{"formula": "monoclinic β-Ga₂O₃ (C2/m) with 4.17% of the Ga atoms replaced by Nb (1.6×10²¹ cm⁻³)", "case": "periodically repeated neutral dopants, site with 6 O neighbors and point symmetry m, r2SCAN lattice constants of the pristine host, no SOC", "xc": "LAK on r2SCAN geometries", "remark": "not checked against measurements; dopant states pin the Fermi level, so the carrier count is an estimate", "mean energy of the third-lowest majority-spin Nb d level in the conduction band (above the valence band edge) [eV]": 4.85, "bottom of the third-lowest majority-spin Nb d level in the conduction band (above the valence band edge) [eV]": 4.78, "top of the third-lowest majority-spin Nb d level in the conduction band (above the valence band edge) [eV]": 4.98, "filling of the third-lowest majority-spin Nb d level in the conduction band [%]": 0.0, "share on Nb of the third-lowest majority-spin Nb d level in the conduction band [%]": 78}
{"formula": "InGaZnO4 (R3m) with Nb on 6.25% of the Ga sites (7.7×10²⁰ cm⁻³)", "case": "crystal with Ga and Zn in separate layers, periodic array of neutral dopants, at the undoped r2SCAN lattice, site symmetry m, no spin-orbit coupling", "xc": "TASK on r2SCAN geometries", "remark": "not checked against measurements; another form is close in energy, and other methods may prefer it", "mean energy of the third-lowest majority-spin Nb d level in the conduction band (above the valence band edge) [eV]": 4.69, "bottom of the third-lowest majority-spin Nb d level in the conduction band (above the valence band edge) [eV]": 4.57, "top of the third-lowest majority-spin Nb d level in the conduction band (above the valence band edge) [eV]": 4.77, "filling of the third-lowest majority-spin Nb d level in the conduction band [%]": 0.0, "share on Nb of the third-lowest majority-spin Nb d level in the conduction band [%]": 58}